When a Ti-for-Al substitution in w-AlN (0 charge state, S = 1/2, symmetry close to Cs) is calculated with r2SCAN on HSE06 geometries, the sum of Al atomic spin populations is 0.06 electrons, the sum of N atomic spin populations is 0.09 electrons and the sum of Ti atomic spin populations is 0.85 electrons.

When a C atom (bonded to 3 Si at 1.80 to 1.85 Å; 1.6 Å from the defect's centre; 0.9 Å into the 4H-SiC from the interface at the C face (000-1) of 4H-SiC) at interstitial H (charge -1; 0.5 Å into the amorphous SiO2 from the interface at the C face (000-1) of 4H-SiC) in a stack of nitrided SiO2 on the polar faces of 4H-SiC is calculated with r2SCAN ΔSCF on HSE06 geometries (remark: atoms' shifts narrowly missed their lab check; one small model of the interface; its carriers may lie in a trap of the stack's own; the H stays a proton, with its electrons on the stack's own atoms), the C 1s core-level shift (CLS) referenced to the same atom in the defect-free cell is -3.73 eV.

We ran HISS on interstitial O in monoclinic ZrO2 [P21/c] (net spin 1 μB at charge +1 and 0 μB at charge 0) (remark: one charge is never the lowest (negative U); one vibration describes it poorly; such barriers missed their lab check, and real ones can be far lower) and found that its Marcus-theory energy barrier to electron capture, initial charge +1 is 1.28 eV.

We ran binary-encounter-Bethe (BEB) theory on G0W0 levels//ωB97X-D3(BJ) on gaseous AsMe2(NEt2) (name: (diethylamino)dimethylarsine) (remark: not checked against measurements) and found that its electron-impact total ionization cross section (TICS) at 10 eV is 0.592 Å², its electron-impact total ionization cross section (TICS) at 12 eV is 1.52 Å², its electron-impact total ionization cross section (TICS) at 15 eV is 4.09 Å², its electron-impact total ionization cross section (TICS) at 20 eV is 9.89 Å², its electron-impact total ionization cross section (TICS) at 30 eV is 18.1 Å² and its electron-impact total ionization cross section (TICS) at 50 eV is 24.3 Å².

When the protolytic elimination of CH₄ from SiClI(CH₃)₂ + HI to form SiClI₂CH₃ in the gas phase is calculated with ωB97M-V//ωB97X-D3(BJ), the κ_Eckart (highest TS, 100 °C) is 1.1, the κ_Eckart (highest TS, 200 °C) is 1.1, the κ_Eckart (highest TS, 300 °C) is 1 and the κ_Eckart (highest TS, 400 °C) is 1.

When hydrolysis of Si-O in the Si(OH)₂-O linkage of the Si(OH)₂O(SiH₂O)₂ ring (cluster model of strained SiO₂) by water with NH₃ assisting, in aqueous solution (3 extra explicit H2O, [etchant] = 1 M, associative pathway) is calculated with ωB97M-V/SMD//B3LYP-D4 (remark: this method missed its lab check), the Gibbs free energy of association of the separated reactants into the reactant complex at 25 °C is 19.4 kJ mol⁻¹, the Gibbs free energy difference ΔG at 25 °C of transition state 1 (Si-O formation accompanied by H transfer) with respect to the sum of the isolated reactants is 50.0 kJ mol⁻¹, the ΔG(separated reactants → intermediate adduct) at 25 °C is 33.3 kJ mol⁻¹, the Gibbs energy at 25 °C of the second transition state, where the silicon–oxygen bond breaks, referenced to infinitely separated reactants is 50.4 kJ mol⁻¹ and the product-complex free energy at 25 °C, referenced to the free reactants is 9.9 kJ mol⁻¹.

We ran r2SCAN+rVV10//rev-vdW-DF2 on the dissociation of adsorbed N₂H₄ into adsorbed NH₂NH and H on CO-precovered Mo(321) (9.0 CO per nm²) (lateral cell area: 1.11 nm²) (remark: the same calculation in rev-vdW-DF2 missed its lab check on clean surfaces' barriers; the layer has a lower arrangement that the search missed; counts from the reactant's rearranged layer; the search may have missed a lower arrangement of the layer) and found that its ΔEa,app (covered − clean), with gas-phase reference states is 0.22 eV.

When N₂ on Ru(0001) + 3.1 Me-amd/nm² precoverage (1.59 nm² cell, Me-amd: N,N'-dimethylacetamidinate) is calculated with rev-vdW-DF2, the d(N_ads–Ru_surf), shortest is 1.91 Å and the intramolecular N–N bond length of the adsorbed species is 1.14 Å.

When Sc/V co-substituted Pca2₁ Hf₀.₅Zr₀.₅O₂ (Sc on 9.38% of cation sites, V on 9.38% of cation sites) (zero stress, single Hf₁₃Zr₁₃Sc₃V₃O₆₄ SQS, homogeneous polarization switching via the tetragonal phase) is calculated with HSE06 on r2SCAN+rVV10 geometries (remark: not checked against measurements), the polarisation switching barrier is 35.3 meV per formula unit.

We ran r²SCAN on W on Cd's site in zinc-blende CdTe [F-43m] (in its lowest form at each charge) (remark: not checked against measurements) and found that its lowest eigenvalue of the elastic dipole tensor in charge state 0 (positive for lattice expansion) is -4.1 eV, its P2 (q = 0), elastic dipole tensor eigenvalue with P1 ≤ P2 ≤ P3 (positive for expansion) is -0.4 eV and its highest principal component of the elastic dipole tensor, P_max (charge state 0, positive for expansion of the host) is -0.4 eV.

We ran HISS on Os on Ti's site in rutile TiO2 [P42/mnm] (net spin 0 μB at charge +4 and 1 μB at charge +3) (remark: an unsure charge correction; depends on the cell's size; such barriers missed their lab check, and real ones can be far lower) and found that its classical e⁻ capture barrier (CCD curve crossing, q_initial = +4) is 2.05 eV and its Marcus-theory energy barrier to electron capture, initial charge +4 is 1.64 eV.

When interstitial W in zinc-blende SiGe [F-43m] (an ordered alloy, charge +1, spin 1/2, about C3v symmetry, nucleus: Si with 4 Ge at 2.40 to 2.51 Å and 1 W at 2.44 Å, 2.44 Å from the atom with the most spin, mean of 3 alike) is calculated with HSE (remark: sensitive to the k-mesh; the isotropic part lacks core polarization), the Si-29 contact hyperfine constant is 8.04 MHz and the anisotropic ²⁹Si hyperfine constant b (A∥ = a + 2b) is -1.05 MHz.

When a rutile TiO₂ supercell (16 formula units) with 1 Ga substituting for Ti and 1 Cl for O (lowest-energy configuration found, relaxed to zero stress, space group Cm) is calculated with r2SCAN+rVV10 (remark: not checked against measurements; the rutile cell can't hold a distortion that may lower it), the effective coordination number of Ga is 6, the maximum Ga displacement from the ideal position is 0.09 Å, the maximum O displacement from the ideal position is 0.15 Å and the maximum Cl displacement from the ideal position is 0.08 Å.

When an O atom (neighbours Ga at 1.80 Å (which has 4 O), Ga at 1.88 Å (4 O), In at 2.14 Å (5 O)) in amorphous In-Ga-Zn-O (In:Ga:Zn = 2:2:1) (no defects, quench #6, broadening = 1 eV, energy calibrated to expt. ZnO peak) is calculated with r2SCAN with half a core hole (remark: not checked against measurements; a learned potential made the glass), the oxygen K-edge photoabsorption cross section at peak 1 of 4 is 0.58 Mb, the cross section at the 2nd of 4 maxima in the O K-edge NEXAFS is 0.94 Mb, the absolute height of the 3rd of 4 oxygen K-edge absorption peaks is 1.33 Mb and the absolute height of the 4th of 4 oxygen K-edge XAS peaks is 0.49 Mb.

We ran PBEsol ΔSCF on r2SCAN+rVV10 geometries on a surface Al atom (bonded to 5 O, and to F of the adsorbate; 0.9 Å below the adsorbate-free surface's top heavy atom) beside reacted WF6 (split into F5W (on Al and O) and F (on Al)) on pristine surface of amorphous Al₂O₃ (coverage 0.90 × 10¹⁴ cm⁻²) (remark: its lab check passed, but had no case like this; one small patch, and a learned potential made the glass; its calibration, in a metal, may not carry over; other products may be lower) and found that its Al 2p3/2 core ionization energy (relative to the vacuum level of the surface with no adsorbate, calibrated using one experimental peak) is 80.54 eV.

We ran r2SCAN+rVV10 on zinc and molybdenum co-doped GaN, hexagonal BN-like polymorph with planarity enforced, 37.5% and 12.5% of cation sites respectively (fully relaxed, single Ga₂₄Zn₁₈Mo₆N₄₈ SQS) (remark: not checked against measurements; an electronic state is unsure) and found that its unit-cell parameter a is 3.338 Å and its c-axis length is 4.750 Å.